Relaxed structures from a DFT study of SiMe2(NMe2)2 adsorbed on aminated monoclinic HfO2(001), with 3.8 bridging NH2 and 3.8 bridging OH per nm²

They can include metastable forms and reference structures, such as a clean host or a free molecule. Learned potentials proposed many of the starting structures, and made any amorphous part.

A slab (C6H42Hf32N10O64Si), relaxed in r2SCAN+rVV10 with the first 40 atoms held:
155
Lattice="10.179 0 0 0 10.3684 0 0 0 33" pbc="T T F"
H 4.284 1.05 5.001
H 9.373 1.047 5
H 4.287 6.232 5
H 9.374 6.232 5.001
H 3.098 2.048 5.49
H 8.188 2.046 5.488
H 3.101 7.231 5.486
H 8.187 7.23 5.488
N 3.767 1.36 5.815
N 8.857 1.359 5.814
N 3.769 6.543 5.813
N 8.856 6.543 5.814
O 4.429 3.962 6.258
O 9.518 3.962 6.258
O 4.428 9.146 6.258
O 9.518 9.146 6.258
H 0.518 0.019 6.366
H 5.608 0.019 6.365
H 0.519 5.203 6.365
H 5.607 5.203 6.369
O 1.145 0.739 6.639
O 6.234 0.739 6.64
O 1.146 5.925 6.638
O 6.234 5.923 6.642
Hf 2.993 4.974 7.156
Hf 8.082 4.974 7.157
Hf 2.992 10.159 7.157
Hf 8.082 10.158 7.157
Hf 5.071 2.413 7.383
Hf 10.161 2.412 7.382
Hf 5.071 7.597 7.383
Hf 10.16 7.596 7.383
O 1.775 3.385 7.637
O 6.864 3.384 7.637
O 1.775 8.568 7.637
O 6.864 8.569 7.637
O 3.574 1.24 8.471
O 8.664 1.239 8.471
O 3.574 6.424 8.47
O 8.663 6.423 8.471
O 4.039 3.898 8.773
O 9.128 3.897 8.774
O 4.038 9.082 8.775
O 9.127 9.081 8.776
O 0.783 1.689 9.327
O 5.872 1.69 9.328
O 0.782 6.874 9.328
O 5.871 6.875 9.328
Hf 2.464 2.777 9.656
Hf 7.553 2.776 9.657
Hf 2.463 7.96 9.657
Hf 7.552 7.961 9.658
Hf 4.698 0.223 10.111
Hf 9.787 0.223 10.11
Hf 4.697 5.407 10.109
Hf 9.786 5.407 10.11
O 1.319 4.301 10.367
O 6.409 4.3 10.369
O 1.319 9.483 10.369
O 6.409 9.483 10.371
O 3.127 1.333 11.047
O 8.217 1.333 11.047
O 3.127 6.517 11.046
O 8.216 6.518 11.048
O 3.624 3.84 11.326
O 8.713 3.84 11.33
O 3.624 9.024 11.333
O 8.713 9.025 11.334
O 0.339 0.87 12.014
O 5.429 0.87 12.015
O 0.338 6.055 12.015
O 5.429 6.055 12.014
Hf 2.055 4.95 12.266
Hf 7.146 4.95 12.268
Hf 2.056 10.134 12.269
Hf 7.146 10.135 12.271
Hf 4.285 2.403 12.719
Hf 9.376 2.402 12.722
Hf 4.288 7.586 12.723
Hf 9.376 7.588 12.724
O 0.893 3.465 13.028
O 5.98 3.469 13.033
O 0.892 8.652 13.034
O 5.982 8.653 13.037
O 2.708 1.277 13.612
O 7.798 1.281 13.613
O 2.706 6.464 13.61
O 7.797 6.465 13.614
O 3.187 3.942 13.889
O 8.276 3.943 13.899
O 3.187 9.125 13.905
O 8.278 9.129 13.908
O 4.956 1.821 14.752
O 10.05 1.816 14.754
O 4.963 7.002 14.754
O 10.05 7.005 14.757
Hf 1.681 2.76 14.98
Hf 6.765 2.759 14.982
Hf 1.678 7.944 14.986
Hf 6.766 7.944 14.989
Hf 3.752 0.214 15.227
Hf 8.838 0.218 15.236
Hf 3.745 5.395 15.224
Hf 8.838 5.401 15.227
O 0.519 4.446 15.669
O 5.61 4.454 15.693
O 0.521 9.633 15.693
O 5.609 9.635 15.695
H 1.133 5.146 16.009
H 6.23 5.175 15.982
H 1.145 10.353 15.977
H 6.233 10.359 15.98
O 2.313 1.223 16.143
O 7.375 1.216 16.132
O 2.319 6.419 16.139
O 7.403 6.412 16.144
N 2.971 3.828 16.54
N 8.061 3.819 16.551
N 2.981 9.012 16.566
N 8.07 9.01 16.568
H 3.65 3.148 16.862
H 8.753 3.169 16.91
H 3.648 8.319 16.887
H 8.733 8.314 16.891
H 2.419 4.116 17.351
H 7.525 4.137 17.35
H 2.459 9.315 17.381
H 7.541 9.307 17.38
H 9.066 1.127 17.883
H 0.406 6.36 17.933
H 0.665 1.166 17.975
H 9.509 5.007 18.352
C 9.926 1.234 18.56
H 2.659 1.918 18.568
C 0.14 5.638 18.718
H 2.68 6.354 18.668
N 1.3 4.825 19.042
H 7.742 2.559 19.144
H 9.888 0.371 19.246
N 9.838 2.509 19.25
C 2.416 5.659 19.471
C 2.557 2.226 19.611
H 9.95 6.22 19.58
H 3.294 5.046 19.687
H 3.479 2.731 19.908
C 8.543 2.694 19.881
Si 1.062 3.308 19.875
H 2.471 1.322 20.221
H 8.451 3.699 20.296
H 2.182 6.247 20.373
H 8.364 1.975 20.695
C 0.837 3.638 21.707
H 0.027 4.346 21.904
H 1.748 4.068 22.131
H 0.616 2.722 22.26

A slab (C6H42Hf32N10O64Si), relaxed in r2SCAN+rVV10 with the first 40 atoms held:
155
Lattice="10.179 0 0 0 10.3684 0 0 0 33" pbc="T T F"
H 4.284 1.05 5.001
H 9.373 1.047 5
H 4.287 6.232 5
H 9.374 6.232 5.001
H 3.098 2.048 5.49
H 8.188 2.046 5.488
H 3.101 7.231 5.486
H 8.187 7.23 5.488
N 3.767 1.36 5.815
N 8.857 1.359 5.814
N 3.769 6.543 5.813
N 8.856 6.543 5.814
O 4.429 3.962 6.258
O 9.518 3.962 6.258
O 4.428 9.146 6.258
O 9.518 9.146 6.258
H 0.518 0.019 6.366
H 5.608 0.019 6.365
H 0.519 5.203 6.365
H 5.607 5.203 6.369
O 1.145 0.739 6.639
O 6.234 0.739 6.64
O 1.146 5.925 6.638
O 6.234 5.923 6.642
Hf 2.993 4.974 7.156
Hf 8.082 4.974 7.157
Hf 2.992 10.159 7.157
Hf 8.082 10.158 7.157
Hf 5.071 2.413 7.383
Hf 10.161 2.412 7.382
Hf 5.071 7.597 7.383
Hf 10.16 7.596 7.383
O 1.775 3.385 7.637
O 6.864 3.384 7.637
O 1.775 8.568 7.637
O 6.864 8.569 7.637
O 3.574 1.24 8.471
O 8.664 1.239 8.471
O 3.574 6.424 8.47
O 8.663 6.423 8.471
O 4.039 3.897 8.774
O 9.128 3.897 8.775
O 4.038 9.082 8.775
O 9.127 9.081 8.776
O 0.783 1.689 9.327
O 5.873 1.688 9.327
O 0.782 6.874 9.328
O 5.872 6.873 9.327
Hf 2.464 2.776 9.657
Hf 7.553 2.776 9.657
Hf 2.464 7.959 9.656
Hf 7.553 7.96 9.658
Hf 4.698 0.223 10.11
Hf 9.787 0.223 10.11
Hf 4.698 5.407 10.11
Hf 9.786 5.407 10.111
O 1.319 4.301 10.368
O 6.408 4.298 10.371
O 1.319 9.482 10.368
O 6.408 9.481 10.373
O 3.128 1.333 11.045
O 8.217 1.333 11.048
O 3.128 6.517 11.046
O 8.216 6.518 11.049
O 3.624 3.84 11.331
O 8.714 3.84 11.332
O 3.625 9.023 11.332
O 8.713 9.024 11.335
O 0.341 0.869 12.011
O 5.431 0.872 12.013
O 0.339 6.055 12.016
O 5.432 6.057 12.013
Hf 2.055 4.949 12.268
Hf 7.147 4.95 12.27
Hf 2.056 10.133 12.267
Hf 7.146 10.134 12.272
Hf 4.288 2.402 12.72
Hf 9.377 2.401 12.721
Hf 4.287 7.584 12.723
Hf 9.375 7.587 12.724
O 0.896 3.462 13.027
O 5.98 3.472 13.037
O 0.89 8.654 13.035
O 5.978 8.656 13.042
O 2.712 1.275 13.607
O 7.798 1.279 13.614
O 2.708 6.46 13.611
O 7.796 6.464 13.616
O 3.186 3.937 13.902
O 8.279 3.942 13.903
O 3.186 9.121 13.901
O 8.276 9.126 13.909
O 4.964 1.815 14.749
O 10.056 1.809 14.744
O 4.959 6.998 14.757
O 10.048 7.006 14.757
Hf 1.681 2.755 14.981
Hf 6.769 2.758 14.986
Hf 1.678 7.945 14.984
Hf 6.764 7.945 14.993
Hf 3.759 0.211 15.221
Hf 8.841 0.215 15.235
Hf 3.743 5.392 15.232
Hf 8.833 5.404 15.232
O 0.512 4.439 15.665
O 5.602 4.448 15.701
O 0.526 9.635 15.699
O 5.615 9.636 15.704
H 1.124 5.14 16.003
H 6.223 5.17 15.989
H 1.149 10.352 15.989
H 6.239 10.357 15.991
O 2.331 1.223 16.134
O 7.393 1.221 16.14
O 2.312 6.417 16.135
O 7.393 6.414 16.145
N 2.95 3.833 16.57
N 8.05 3.827 16.554
N 2.985 9.007 16.56
N 8.077 9.008 16.569
H 3.609 3.144 16.913
H 8.744 3.182 16.913
H 3.654 8.317 16.881
H 8.74 8.312 16.89
H 2.39 4.142 17.365
H 7.512 4.136 17.356
H 2.467 9.315 17.375
H 7.555 9.311 17.383
H 9.685 1.494 17.583
H 0.312 6.466 17.698
H 1.126 1.988 18.089
H 9.295 5.307 18.331
C 0.149 1.678 18.459
C 10.159 5.921 18.593
H 2.532 6.47 18.554
H 7.771 2.073 18.906
H 0.268 0.704 18.964
N 1.061 5.083 19.088
N 9.735 2.68 19.318
H 9.834 6.677 19.328
C 2.229 5.888 19.429
H 3.064 5.249 19.716
C 8.411 2.298 19.768
H 2.815 2.684 19.821
Si 0.598 3.778 20.148
H 7.945 3.102 20.337
H 2.034 6.591 20.257
H 8.428 1.398 20.404
C 2.175 2.922 20.674
H 1.933 1.982 21.175
H 2.76 3.525 21.372
H 8.956 4.981 21.364
C 9.86 4.434 21.641
H 0.325 5.13 22.185
H 9.57 3.641 22.334

A slab (C6H42Hf32N10O64Si), relaxed in r2SCAN+rVV10 with the first 40 atoms held:
155
Lattice="10.179 0 0 0 10.3684 0 0 0 33" pbc="T T F"
H 4.284 1.05 5.001
H 9.373 1.047 5
H 4.287 6.232 5
H 9.374 6.232 5.001
H 3.098 2.048 5.49
H 8.188 2.046 5.488
H 3.101 7.231 5.486
H 8.187 7.23 5.488
N 3.767 1.36 5.815
N 8.857 1.359 5.814
N 3.769 6.543 5.813
N 8.856 6.543 5.814
O 4.429 3.962 6.258
O 9.518 3.962 6.258
O 4.428 9.146 6.258
O 9.518 9.146 6.258
H 0.518 0.019 6.366
H 5.608 0.019 6.365
H 0.519 5.203 6.365
H 5.607 5.203 6.369
O 1.145 0.739 6.639
O 6.234 0.739 6.64
O 1.146 5.925 6.638
O 6.234 5.923 6.642
Hf 2.993 4.974 7.156
Hf 8.082 4.974 7.157
Hf 2.992 10.159 7.157
Hf 8.082 10.158 7.157
Hf 5.071 2.413 7.383
Hf 10.161 2.412 7.382
Hf 5.071 7.597 7.383
Hf 10.16 7.596 7.383
O 1.775 3.385 7.637
O 6.864 3.384 7.637
O 1.775 8.568 7.637
O 6.864 8.569 7.637
O 3.574 1.24 8.471
O 8.664 1.239 8.471
O 3.574 6.424 8.47
O 8.663 6.423 8.471
O 4.038 3.897 8.774
O 9.127 3.897 8.775
O 4.038 9.082 8.774
O 9.127 9.081 8.776
O 0.782 1.689 9.327
O 5.873 1.688 9.327
O 0.782 6.873 9.328
O 5.872 6.873 9.328
Hf 2.464 2.776 9.657
Hf 7.553 2.776 9.657
Hf 2.464 7.96 9.656
Hf 7.553 7.96 9.658
Hf 4.698 0.223 10.109
Hf 9.787 0.223 10.111
Hf 4.697 5.407 10.11
Hf 9.786 5.407 10.111
O 1.319 4.299 10.37
O 6.407 4.297 10.372
O 1.319 9.483 10.369
O 6.408 9.481 10.372
O 3.128 1.332 11.043
O 8.216 1.333 11.048
O 3.126 6.516 11.047
O 8.217 6.517 11.048
O 3.624 3.84 11.331
O 8.712 3.84 11.333
O 3.625 9.022 11.329
O 8.713 9.024 11.334
O 0.339 0.87 12.015
O 5.432 0.872 12.012
O 0.339 6.054 12.016
O 5.43 6.056 12.014
Hf 2.056 4.949 12.268
Hf 7.145 4.95 12.271
Hf 2.057 10.133 12.268
Hf 7.145 10.132 12.271
Hf 4.29 2.402 12.72
Hf 9.373 2.401 12.722
Hf 4.286 7.586 12.722
Hf 9.376 7.586 12.725
O 0.891 3.466 13.031
O 5.98 3.473 13.042
O 0.892 8.651 13.035
O 5.978 8.654 13.04
O 2.713 1.279 13.604
O 7.795 1.277 13.615
O 2.708 6.461 13.614
O 7.796 6.462 13.615
O 3.187 3.94 13.9
O 8.275 3.939 13.906
O 3.188 9.124 13.894
O 8.275 9.123 13.906
O 4.965 1.816 14.75
O 10.048 1.818 14.753
O 4.961 6.997 14.758
O 10.047 7.003 14.76
Hf 1.677 2.757 14.976
Hf 6.768 2.758 14.994
Hf 1.679 7.942 14.987
Hf 6.767 7.941 14.99
Hf 3.756 0.209 15.224
Hf 8.839 0.214 15.23
Hf 3.748 5.394 15.23
Hf 8.838 5.397 15.231
O 5.608 4.447 15.709
O 0.52 4.452 15.685
O 0.522 9.637 15.685
O 5.619 9.633 15.702
H 1.143 5.17 15.978
H 6.23 5.167 15.998
H 1.153 10.349 15.976
H 6.239 10.354 15.995
O 2.31 1.214 16.118
O 7.403 1.223 16.146
O 2.31 6.402 16.142
O 7.401 6.409 16.145
N 2.981 8.994 16.537
N 2.966 3.817 16.554
N 8.073 3.823 16.566
N 8.078 9.006 16.567
H 3.656 8.297 16.834
H 3.611 3.11 16.885
H 8.741 3.134 16.895
H 8.739 8.305 16.881
H 2.433 4.117 17.362
H 7.549 4.128 17.379
H 2.507 9.321 17.38
H 7.551 9.299 17.381
H 0.562 1.653 17.681
H 4.791 1.721 17.721
H 4.096 0.15 18.184
H 10.154 9.753 18.486
C 4.473 1.094 18.573
H 0.838 8.218 18.551
C 0.505 1.965 18.725
H 0.597 3.055 18.75
H 5.391 0.886 19.145
H 9.697 1.713 19.125
C 0.63 9.143 19.106
H 4.284 3.687 19.17
N 3.481 1.745 19.391
N 1.875 9.841 19.39
H 3.079 8.12 19.536
Si 1.882 1.178 19.718
C 3.968 2.986 19.956
H 0.086 8.862 20.022
C 2.794 8.995 20.135
H 3.702 9.544 20.388
H 3.197 3.479 20.548
H 4.836 2.818 20.611
H 2.349 8.622 21.071
C 1.512 1.538 21.523
H 1.367 2.601 21.729
H 0.585 1.032 21.808
H 2.306 1.176 22.18

A slab (C6H42Hf32N10O64Si), relaxed in r2SCAN+rVV10 with the first 40 atoms held:
155
Lattice="10.179 0 0 0 10.3684 0 0 0 33" pbc="T T F"
H 4.284 1.05 5.001
H 9.373 1.047 5
H 4.287 6.232 5
H 9.374 6.232 5.001
H 3.098 2.048 5.49
H 8.188 2.046 5.488
H 3.101 7.231 5.486
H 8.187 7.23 5.488
N 3.767 1.36 5.815
N 8.857 1.359 5.814
N 3.769 6.543 5.813
N 8.856 6.543 5.814
O 4.429 3.962 6.258
O 9.518 3.962 6.258
O 4.428 9.146 6.258
O 9.518 9.146 6.258
H 0.518 0.019 6.366
H 5.608 0.019 6.365
H 0.519 5.203 6.365
H 5.607 5.203 6.369
O 1.145 0.739 6.639
O 6.234 0.739 6.64
O 1.146 5.925 6.638
O 6.234 5.923 6.642
Hf 2.993 4.974 7.156
Hf 8.082 4.974 7.157
Hf 2.992 10.159 7.157
Hf 8.082 10.158 7.157
Hf 5.071 2.413 7.383
Hf 10.161 2.412 7.382
Hf 5.071 7.597 7.383
Hf 10.16 7.596 7.383
O 1.775 3.385 7.637
O 6.864 3.384 7.637
O 1.775 8.568 7.637
O 6.864 8.569 7.637
O 3.574 1.24 8.471
O 8.664 1.239 8.471
O 3.574 6.424 8.47
O 8.663 6.423 8.471
O 4.039 3.897 8.775
O 9.127 3.897 8.775
O 4.039 9.082 8.773
O 9.128 9.081 8.774
O 0.782 1.69 9.327
O 5.872 1.69 9.328
O 0.782 6.873 9.328
O 5.872 6.874 9.329
Hf 2.464 2.775 9.657
Hf 7.553 2.776 9.658
Hf 2.464 7.96 9.655
Hf 7.553 7.96 9.657
Hf 4.698 0.223 10.11
Hf 9.787 0.223 10.11
Hf 4.699 5.407 10.111
Hf 9.787 5.407 10.111
O 1.319 4.297 10.37
O 6.41 4.298 10.372
O 1.321 9.486 10.365
O 6.41 9.484 10.37
O 3.128 1.332 11.047
O 8.217 1.333 11.048
O 3.129 6.516 11.045
O 8.217 6.517 11.048
O 3.625 3.838 11.333
O 8.714 3.84 11.335
O 3.626 9.023 11.326
O 8.714 9.023 11.329
O 0.339 0.87 12.016
O 5.43 0.87 12.015
O 0.34 6.051 12.013
O 5.431 6.054 12.015
Hf 2.056 4.947 12.268
Hf 7.147 4.949 12.273
Hf 2.057 10.134 12.265
Hf 7.149 10.135 12.269
Hf 4.288 2.401 12.724
Hf 9.377 2.403 12.725
Hf 4.289 7.587 12.717
Hf 9.376 7.584 12.72
O 0.892 3.468 13.038
O 5.981 3.47 13.039
O 0.897 8.642 13.02
O 5.984 8.651 13.032
O 2.705 1.278 13.613
O 7.799 1.28 13.615
O 2.713 6.459 13.607
O 7.798 6.463 13.615
O 3.186 3.938 13.904
O 8.278 3.943 13.91
O 3.19 9.126 13.89
O 8.281 9.127 13.898
O 10.054 6.996 14.748
O 4.96 1.819 14.756
O 10.051 1.82 14.758
O 4.957 7.003 14.755
Hf 1.678 2.757 14.991
Hf 6.766 2.76 14.991
Hf 1.686 7.936 14.967
Hf 6.767 7.943 14.983
Hf 3.745 0.213 15.227
Hf 8.839 0.217 15.229
Hf 3.755 5.393 15.226
Hf 8.84 5.4 15.24
O 0.523 4.447 15.701
O 5.614 4.453 15.699
O 0.527 9.62 15.661
O 5.61 9.636 15.69
H 1.146 5.167 15.989
H 6.237 5.175 15.987
H 1.142 10.33 15.98
H 6.232 10.356 15.981
O 2.316 1.227 16.144
O 7.392 1.224 16.14
O 2.312 6.399 16.133
O 7.39 6.405 16.14
N 2.99 8.99 16.532
N 8.065 9.005 16.54
N 2.985 3.823 16.566
N 8.072 3.821 16.569
H 3.688 8.297 16.779
H 3.645 3.126 16.89
H 8.739 3.129 16.891
H 8.754 8.332 16.853
H 2.456 4.125 17.376
H 7.549 4.124 17.383
H 2.49 9.198 17.394
H 7.561 9.301 17.368
H 0.287 7.139 17.596
H 9.572 0.852 17.765
H 1.037 0.346 18.222
H 8.93 6.904 18.461
C 0.059 0.612 18.615
C 10.013 7.002 18.582
H 2.492 6.878 18.675
H 0.203 6.048 18.974
H 3.844 7.915 19.123
H 7.694 0.222 19.174
H 0.163 1.549 19.186
C 2.862 7.55 19.449
N 9.682 9.932 19.432
N 1.959 8.676 19.635
Si 0.249 8.409 19.749
H 3.438 10.13 19.99
C 8.389 10.297 19.974
H 3.025 6.979 20.378
H 7.942 9.469 20.524
C 2.552 9.703 20.477
H 1.84 0.142 20.651
H 8.467 0.785 20.659
H 8.853 7.519 21.492
C 9.89 7.861 21.459
H 2.869 9.31 21.455
H 0.331 7.017 21.775
H 10.005 8.655 22.2
